First-principles data

r²SCAN gives monoclinic Li$_5$Si$_2$As$_4$ in C2/m, monoclinic a reflectance trough wavelength of 700 nm and a reflectivity at the dip of 21 %.
r²SCAN predicts that rhombohedral Ba$_4$Ag$_3$ in R-3m, rhombohedral has a reflectance trough wavelength of 600 nm and a reflectivity at the dip of 17 %.
r²SCAN gives orthorhombic La$_2$RuPd in Amm2, orthorhombic a reflectance trough wavelength of 400 nm and a reflectivity at the dip of 46 %.
r²SCAN predicts that rhombohedral Pt$_2$CuGe$_4$ in R-3m, rhombohedral has a reflectance trough wavelength of 510 nm and a reflectivity at the dip of 56 %.